DFT results

surface reaction ZrBr<sub>4</sub>* + AlH<sub>2</sub>* → AlH<sub>2</sub>Br* + ZrBr<sub>3</sub>* on Al-terminated D0_23-ZrAl<sub>3</sub>(110) by r²SCAN+rVV10//rev-vdW-DF2 (remark: the same calculation in rev-vdW-DF2 missed its lab check) => activation barrier from reactants adsorbed at infinite separation 0.43 eV
Langmuir–Hinshelwood step MoOCl<sub>4</sub>* + Si* → MoOCl<sub>3</sub>* + SiCl* on the (321) surface of Mo precovered with 5.4 Si per nm², 1.11 nm² cell by optB88-vdW//rev-vdW-DF2 (remark: the same calculation in rev-vdW-DF2 missed its lab check on clean surfaces' barriers; it may split as it lands; a lower minimum lies just before the saddle; only an estimate, as no saddle converged; the top lies below the separated reactants or products) => activation barrier from reactants adsorbed at infinite separation -0.02 eV
the reaction Al(CH3CH(CH2)CH3)* + H* → Al* + CH3CH(CH3)CH3* on Al/Cu-terminated η2-CuAl(001) (axes b < c < a) by r²SCAN+rVV10//rev-vdW-DF2 (remark: the same calculation in rev-vdW-DF2 missed its lab check; a lower minimum lies just before the saddle) => activation barrier from reactants adsorbed at infinite separation 1.19 eV
conversion of surface-bound cyclo[C(CH<sub>2</sub>O)CHCHCHCH] to cyclo[C(CHO)CHCHCHCH] by O adatoms, with OH* as co-product, on Pt(111) by r²SCAN+rVV10//rev-vdW-DF2 (remark: the same calculation in rev-vdW-DF2 missed its lab check) => activation barrier from reactants adsorbed at infinite separation 1.38 eV
the reaction HCOOH* + F* → HCOO* + HF* on Rh(111) precovered with 9.9 F per nm², 1.01 nm² cell by r²SCAN+rVV10//rev-vdW-DF2 (remark: the same calculation in rev-vdW-DF2 missed its lab check on clean surfaces' barriers; only an estimate, as no saddle converged; the slab's lower magnetic state isn't used) => activation barrier from reactants adsorbed at infinite separation 0.56 eV
the reaction Hf(N(CH3)2)4(NH)* + H* → Hf(N(CH3)2)3(NH)* + HN(CH3)2* on Hf/N-terminated HfN(100) by RPBE//rev-vdW-DF2 (remark: a much lower path may exist) => activation barrier from reactants adsorbed at infinite separation 1.99 eV
elementary step SiH<sub>4</sub>(ads) + I(ads) → SiH<sub>3</sub>(ads) + HI(ads) on the Si-terminated (110) surface of Mo<sub>5</sub>Si<sub>3</sub> by RPBE//rev-vdW-DF2 (remark: the barrier may be too low, as DFT didn't follow the whole path; a much lower path may exist) => activation barrier from reactants adsorbed at infinite separation 2.19 eV
reaction Hf(N(CH3)2)3(Cp)* + H* → Hf(N(CH3)2)2(Cp)* + HN(CH3)2* on Si-terminated HfSi(210) (axes b < c < a) by optB88-vdW//rev-vdW-DF2 (remark: the same calculation in rev-vdW-DF2 missed its lab check; only an estimate, as no saddle converged) => activation barrier from reactants adsorbed at infinite separation 1.67 eV
surface reaction Al(CH<sub>3</sub>CH(CH<sub>2</sub>)CH<sub>3</sub>)(ad) + H(ad) → Al(ad) + CH<sub>3</sub>CH(CH<sub>3</sub>)CH<sub>3</sub>(ad) on Al-terminated Ni<sub>2</sub>Al<sub>3</sub> (10-11) by r²SCAN+rVV10//rev-vdW-DF2 (remark: the same calculation in rev-vdW-DF2 missed its lab check) => activation barrier from reactants adsorbed at infinite separation 1.91 eV
reaction SiCl* + H* → HCl* + Si* on Ni/Si-terminated NiSi(010) (axes b < a < c) by r²SCAN+rVV10//rev-vdW-DF2 (remark: the same calculation in rev-vdW-DF2 missed its lab check; only an estimate, as no saddle converged; the top lies below the separated reactants or products) => activation barrier from reactants adsorbed at infinite separation 1.58 eV
the reaction Ir(MeCp)(cod)* + O* → Ir(cyclo[CCH2CH2CHCHCH2CH2CH])(MeCp)* + OH* on Ir(100), cod: 1,5-cyclooctadiene by r²SCAN+rVV10//rev-vdW-DF2 (remark: the same calculation in rev-vdW-DF2 missed its lab check; a lower path, on which other bonds change too, may exist) => activation barrier from reactants adsorbed at infinite separation 0.68 eV
MoBr<sub>4</sub>* + SiI<sub>3</sub>* → MoBr<sub>3</sub>* + SiBrI<sub>3</sub>* on Si-terminated h-MoSi<sub>2</sub>(10-11) by optB88-vdW//rev-vdW-DF2 (remark: the same calculation in rev-vdW-DF2 missed its lab check; the surface itself rearranges; an adsorbate has partly split; close to its periodic image, so may depend on the cell's size; the path's real top is probably higher; only an estimate, as no saddle converged; further bonds break past the saddle) => activation barrier from reactants adsorbed at infinite separation 0.93 eV
reaction Zr(CH3O)(MeCp)2(CH3)* + H* → Zr(MeCp)2(CH3)* + CH3OH* on Si-terminated ZrSi2(021) (axes c < a < b) by r²SCAN+rVV10//rev-vdW-DF2 (remark: the same calculation in rev-vdW-DF2 missed its lab check; only an estimate, as no saddle converged) => activation barrier from reactants adsorbed at infinite separation 2.10 eV
Langmuir–Hinshelwood step RuOF<sub>4</sub>* + Al* → RuOF<sub>3</sub>* + AlF* on the (0001) surface of Ru precovered with 13.8 Al per nm², 1.02 nm² cell by RPBE//rev-vdW-DF2 (remark: an adsorbed state may be short-lived; it may split as it lands; the surface itself rearranges; the barrier may be too high, as the path starts above the reactants' lowest state; the barrier may be too low, as DFT didn't follow the whole path) => activation barrier from reactants adsorbed at infinite separation 1.58 eV
the reaction Sc(MeCp)3* + H* → Sc(MeCp)2* + MeCpH* on Al/Sc-terminated Al3Sc(111) precovered with 6.9 H per nm², 2.03 nm² cell, MeCpH: 1-methylcyclopentadiene by RPBE//rev-vdW-DF2 (remark: the surface itself rearranges; the layer rearranges into a higher form than its reference, and a lower one may exist; the search may have missed a lower arrangement of the layer; the path may rise further; the barrier may be too low, as DFT didn't follow the whole path; only an estimate, as no saddle converged) => activation barrier from reactants adsorbed at infinite separation 1.57 eV
conversion of adsorbed NiCl<sub>2</sub> and adsorbed zinc into adsorbed NiCl and adsorbed ZnCl on Ni(111) by rev-vdW-DF2 (remark: this method missed its lab check; close to its periodic image, so may depend on the cell's size) => activation barrier from reactants adsorbed at infinite separation 0.54 eV
SiH<sub>4</sub>* + Br* → SiH<sub>3</sub>* + HBr* on Si-terminated tetragonal WSi<sub>2</sub>(112) at a precoverage of 6.4 Br/nm², 1.24 nm² cell by RPBE//rev-vdW-DF2 (remark: the surface itself rearranges; the layer rearranges into a higher form than its reference, and a lower one may exist; the layer has a lower arrangement that the search missed; the barrier may be too high, as the path starts above the reactants' lowest state) => activation barrier from reactants adsorbed at infinite separation 2.73 eV
reaction AlI<sub>3</sub>* + CuCl* → AlClI<sub>3</sub>* + Cu* on Al/Cu-terminated θ-CuAl<sub>2</sub>(101) by rev-vdW-DF2 (remark: this method missed its lab check; the path's real top is probably higher; only an estimate, as no saddle converged; further bonds break past the saddle; the top lies below the separated reactants or products) => activation barrier from reactants adsorbed at infinite separation 0.40 eV
conversion of adsorbed Co(CH<sub>2</sub>CHCH<sub>2</sub>)(CO)<sub>3</sub> and adsorbed oxygen into adsorbed Co(CH<sub>2</sub>CHCH<sub>2</sub>)(CO)<sub>2</sub> and adsorbed CO<sub>2</sub> on Co(0001) by rev-vdW-DF2 (remark: this method missed its lab check; a ligand is bound by another atom than usual; the saddle is only one stage's, and another may be higher; DFT didn't follow the whole path) => activation barrier from reactants adsorbed at infinite separation 1.43 eV
Langmuir–Hinshelwood step H<sub>2</sub>* + Cl* → HCl* + H* on Cl-precovered (7.7 Cl per nm²) Al/Co-terminated CoAl(110), 0.91 nm² cell by rev-vdW-DF2 (remark: this method missed its lab check on clean surfaces' barriers; it may split as it lands; DFT didn't follow the whole path) => activation barrier from reactants adsorbed at infinite separation 0.87 eV
*Al(CH3CH(CH2)CH3)2 + *RuCl2(CO)3 → *Al(CH3CH(CH2)CH3)2Cl + *RuCl(CO)3 step over the Al–Ru-terminated RuAl (110) facet by r²SCAN+rVV10//rev-vdW-DF2 (remark: the same calculation in rev-vdW-DF2 missed its lab check; the saddle has no imaginary mode on a rigid slab; the slab's lower magnetic state isn't used) => activation barrier from reactants adsorbed at infinite separation 0.22 eV
the reaction Ni(CH2CHCH2)(Cp)* + H* → Ni(Cp)* + CH3CHCH2* on Ni-terminated δ-Ni2Si(100) (axes b < a < c) precovered with 7.6 H per nm², 1.05 nm² cell by RPBE//rev-vdW-DF2 (remark: the layer rearranges into a higher form than its reference, and a lower one may exist; an adsorbate's ring lies on the surface, and has nearly left its metal; the barrier may be too low, as DFT didn't follow the whole path; DFT didn't follow the whole path) => activation barrier from reactants adsorbed at infinite separation 0.74 eV
elementary step H<sub>2</sub>O* + I* → HI* + OH* on Si/Ti-terminated Ti<sub>5</sub>Si<sub>3</sub>(0001) by r²SCAN+rVV10//rev-vdW-DF2 (remark: the same calculation in rev-vdW-DF2 missed its lab check; run without spin, with rev-vdW-DF2's change with spin added; the program warned about an electronic state; only an estimate, as no saddle converged) => activation barrier from reactants adsorbed at infinite separation 1.57 eV
the reaction TiF2* + H* → TiF* + HF* on Si/Ti-terminated C54-TiSi2(131) (axes a < b < c) by RPBE//rev-vdW-DF2 => activation barrier from reactants adsorbed at infinite separation 2.54 eV